ordered Sc0.75Al0.25N (#47), In_{Sc} (site 2 of 2), 1/12 substitution by HSE06 -> calculated largest energy gap near the Fermi level 1.704 eV, calculated HOMO-LUMO energy gap ΔEHL 1.704 eV
V2Pt3Zn (#123), (101) slab, 10.6 Å slab by r2SCAN (remark: doubtful) -> total magnetic moment per atom 0.22 μB/atom